Simulation summary

CrGeO6W (P42nm, no. 102), for T = 600 K by r2SCAN+U -> a-axis κph within one 100 nm crystallite 6.9 W/(m·K), intragrain lattice thermal conductivity along b for a grain size of 100 nm 6.9 W/(m·K), κL along c in a single 100 nm grain 6.3 W/(m·K)